First-principles data

Task: estimate the r2SCAN+rVV10 result for a sheet of MgMn2O8.
Answer: ionization potential 8.72 eV

Q: What does HSE give for a (11-20) slab of AgLaSeTe (R-3m, no. 166) (9.5 Å thick)?
A: The ionization potential is 5.10 eV.

Q: What does GGA-PBEsol give for a (100) slab of Hg4CdSe2Te3 (I-4m2, no. 119) (6.8 Å thick)?
A: The ionization potential is 4.99 eV.

Task: estimate the r2SCAN+SOC result for a (010) slab of BiInS2 (C2/m, no. 12) (9.3 Å thick).
Answer: ionization potential 4.94 eV